hydroxylated wurtzite ZnO(0001), with 5.6 bridging OH per nm², surface Zn atom (bonded to 3 O, and to O of the adsorbate; 1.2 Å below the adsorbate-free surface's top heavy atom) beside the adsorbed product of the step O-InMe(dmp)* + H2O → O-In(OH)(dmp)* + CH4 (earlier: InMe2(dmp) binds at O-H and loses Me as CH4; dmp = 3-dimethylaminopropyl), coverage 0.92 per nm² | PBEsol ΔSCF on r2SCAN+rVV10 geometries (remark: its lab check passed, but had no case like this; the slab has an unscreened polarization field; the slab's own field lowers the top's lines by roughly 0.2 eV against the substrate's; the product may have lower forms) | Zn 2p3/2 binding energy shift relative to the substrate peak -0.01 eV